Computed values

With PBEsol, we obtain for orthorhombic CdLiNaSiO4 in No. 25 (remark: doubtful: the cell and its end members may not have kept one structure) an energy of mixing from Li2CdSiO4 and Na2CdSiO4 in the Pmm2 structure of 7.386 meV/atom.